Computed values

C_O + H near the interface of amorphous Al2O3 on amorphous InGa3Zn2O8, in the amorphous InGa3Zn2O8, 1.0 Å away from interface 1 / DFT-r2SCAN (remark: one site in one model; includes a wider rearrangement of the stack; an unsure charge correction; the passivant doesn't stay bonded at the defect; its depth differs with its charge; not checked against measurements) / binding energy (positive if bound) relative to interstitial H 5.5 Å into the amorphous InGa3Zn2O8, Fermi level at the VBM of amorphous InGa3Zn2O8 -0.03 eV / H dissociation energy to interstitial H 5.5 Å into a-InGa3Zn2O8, EF at mid-gap of a-InGa3Zn2O8 -0.03 eV / EB, positive when bound, relative to interstitial H 5.5 Å deep in amorphous InGa3Zn2O8, EF = E_CBM of amorphous InGa3Zn2O8 -0.03 eV